Simulation summary

Within r2SCAN+rVV10, amorphous silicon germanium oxide (Ge/(Si+Ge) = 0.06) (remark: a learned potential made the glass; the cells have voids; this method failed its lab check; its conductivities tend to be low) is found to have an Allen-Feldman thermal conductivity at 600 K of 1.08 W/m-K.